Computed values

| compound | space group | method | result |
|---|---|---|---|
| Ti₂CaO₄ | Cmcm | r2SCAN | compression modulus 195 GPa |
| Al₅Rh₄Ta | P4/mmm | r2SCAN | V/N 13.9 Å^3/atom |